## In₃Ga₂N₅ in R3m
HISS results
calculated smallest direct gap: 1.744 eV

## Cd₄HgSe₂Te₃ in Imm2
HSE results
calculated smallest direct gap: 0.928 eV

## Li₅NCl₂ in Immm
M08-SO results
calculated smallest direct gap: 5.349 eV

## BSi₂Sb in I4̄2d
HSE results
remark: doubtful
calculated smallest direct gap: 0.264 eV